Computed values

Task: estimate the r2SCAN result for the (011) surface of NiPdCuIn (Pmmm) (no spin).
Answer: work function φ 4.4 eV

Task: estimate the r2SCAN, against HSE06's band edges result for a P dopant on a S site in Li3Cu3Zn2Al6S14 (C222).
Answer: dopant acceptor ionisation energy from the valence-band edge 0.48 eV and energy separation between the deepest defect level and the nearest band edge 0.48 eV

Q: What does r2SCAN+rVV10 give for Bi3InS6 (P21/m)?
A: The calculated density is 6.37 g/cm^3, the energy relative to competing phases is 23 meV/atom and the E_coh is 3.39 eV per atom.

Q: What does r2SCAN+rVV10 give for ordered Ba0.8Ca0.2O (R-3m)?
A: The volume per atom is 19 Å3/atom.

Q: What does r2SCAN give for Zr3NbMoMnGe3 (Immm)?
A: The maximum atomic magnetic moment μ_max is 3.64 μ_B, the magnetization is 0.01 T, the magnitude of the spin polarization at the Fermi level is 13 % and the energy of the lowest non-ferromagnetic order relative to the ferromagnetic state is -81 meV per magnetic atom.

Q: What does vdW-DF-cx give for Ti3Cu2CdGa6 (P4/mmm)?
A: The volume per atom is 15 Å3/atom.

Task: estimate the r2SCAN+rVV10 result for MgAl2GeSb4 (I-42m).
Answer: formation energy -0.2 eV per atom

Q: What does HSE06 give for CrPO4 (Pnma)?
A: The calculated direct gap E_g^dir is 4.49 eV.

Q: What does r2SCAN give for TiTaW2 (Fm-3m)?
A: The total magnetic moment per atom is 0.0 μB/atom.

Task: estimate the r2SCAN result for Sc2Ni12P7 (P-6).
Answer: calculated density 6.82 g/cm^3, energy relative to competing phases -27 meV/atom, E_coh 4.97 eV per atom and density of states at the Fermi level 0.52 per eV per atom

Task: estimate the r2SCAN result for Ni2PtCu2Al5 (R-3m).
Answer: shear elastic modulus 61 GPa and elastic modulus (E) 163 GPa

Task: estimate the r2SCAN result for Sr2Ca4OF10 (R-3m).
Answer: volume per atom 14 Å3/atom

Q: What does PBEsol give for BeAl2C2 (P1)?
A: The calculated direct gap E_g^dir is 0.70 eV.

Q: What does r2SCAN+rVV10 give for Cs2As6Te (P-1)?
A: The formation energy is -0.4 eV per atom.

Q: What does r2SCAN give for Ba3IrO6 (R-3c)?
A: The ⟨γ⟩_Wulff is 0.71 J m-2, the surface area fraction of the dominant form on the equilibrium crystal shape is 52 %, the ECS flatness is 1.18, the elongation of the Wulff polyhedron is 1, the sphericity of the Wulff shape is 0.92 and the formation energy of a 5 nm nanoparticle is -2.125 eV per atom.

Q: What does HSE06 give for Cs2MgSiS4 (P2/c)?
A: The calculated band gap is 4.2 eV.

Task: estimate the r2SCAN result for the (001) surface of Li2O (Pnma).
Answer: ionization potential 4.0 eV

Q: What does r2SCAN give for Zr2N2Te (P42/nmc)?
A: The calculated density is 5.71 g/cm^3, the energy relative to competing phases is -60 meV/atom and the E_coh is 6.29 eV per atom.

Q: What does r2SCAN give for Ga2GeS (I-42d)?
A: The bulk modulus B_0 is 65 GPa.

Q: What does r2SCAN give for Sc24Mg8B32F3 (P3m1)?
A: The shear elastic modulus is 71 GPa and the elastic modulus (E) is 177 GPa.

Task: estimate the r2SCANh result for Ag15CuTa15NbO48 (R3).
Answer: formation energy -2.2 eV per atom

Q: What does r2SCAN give for InGa2F9 (P321)?
A: The calculated band gap is 5.4 eV.

Q: What does r2SCAN give for HfRh6Ga5 (Cmmm)?
A: The calculated density is 11.21 g/cm^3, the E_coh is 5.24 eV per atom and the density of states at the Fermi level is 0.27 per eV per atom.

Q: What does r2SCAN give for K3SrCaY3Mn4O16 (P21)?
A: The total magnetic moment per atom is 0.0 μB/atom.

Task: estimate the a learned potential, on a structure that the potential relaxed and DFT didn't result for Nb5WC6 (Cmcm).
Answer: MLIP-relaxed volume (no DFT relaxation) 10.86 Å3/atom, MLIP formation energy (MLIP-relaxed structure, no DFT relaxation) -0.556 eV per atom and machine-learned force field energy above the hull of competing phases (MLFF-optimised geometry, not optimised by DFT) 51 meV/atom

Q: What does r2SCAN give for MgCuZn (Imma)?
A: The calculated band gap is 0.0 eV.

Q: What does r2SCAN+rVV10 give for SrAu2S2 (I41/amd)?
A: The bulk modulus B_0 is 46 GPa.

Q: What does r2SCAN give for (NH4)3NaSn4F12 (P1)?
A: The shear elastic modulus is 7 GPa and the elastic modulus (E) is 17 GPa.

Task: estimate the RPBE result for the Au2Sn3 (10-10) surface (P63/mmc) (slab: large).
Answer: adsorption energy of atomic hydrogen at the GGA-RPBE level 0.44 eV, adsorption energy of atomic oxygen at the GGA-RPBE level 0.98 eV and RPBE adsorption energy of H relative to that of O -0.55 eV

Q: What does r2SCAN give for Hf2TiN (P63/mmc) (remark: the magnetic order is undecided)?
A: The total magnetic moment per atom is 0.0 μB/atom.

Q: What does r2SCAN give for Heusler Ni2MnSi?
A: The total magnetic moment per atom is 1.1 μB/atom.

Task: estimate the r2SCAN+rVV10 result for NdSiTe (P4/nmm).
Answer: volume per atom 26 Å3/atom